Computed values

rammelsbergite (NiAs2) (Pnnm), (100) surface, 11.8 Å film / PBEsol / mean distance to the closest neighbouring atom 2.295 angstrom / slab thickness between the outermost nuclei 11.25 angstrom / closest atom–atom distance 2.246 angstrom
anatase-type ZrO₂, (110) surface, t_film = 7.1 Å / PBE / mean distance to the closest neighbouring atom 2.006 angstrom / slab thickness between the outermost nuclei 5.912 angstrom / closest atom–atom distance 1.944 angstrom
Hf3 Sb1 (#194), Ga_Sb defect, on 1 of 6 sublattice sites / MACE-MPA-0 (machine-learned potential) / substitution energy E_sub 0.1 eV
wurtzite ZnSe (#186), (101̄0) surface, t_film = 10.3 Å / HSE06+D3(BJ) / computed band gap 2.8 eV [measured: bulk ZnSe (wurtzite, P63mc): band gap 2.8 eV]
tetradymite-type Sb₂SeTe₂ (#166), free-standing 2D crystal, number of layers: 1 / PET-OMAD-S+D3(BJ) (machine-learned potential) / cleaving energy 0.7 J/m²
Al7 As3 P4 (#160), V_As× defect (site 3 of 3), 42-atom cell, chemical potentials of the pure elements / PBE+D3(BJ) (remark: doubtful: it includes the strain energy of another functional's geometry) / ΔEf 4.0 eV
ordered InP₀.₇₅As₀.₂₅ (#8), (010) surface, t_film = 8.4 Å / HSE06@PBE / computed Eg (direct) 1.969 eV
Ag1 In1 (#12) / PBE / closest atom–atom distance 2.907 angstrom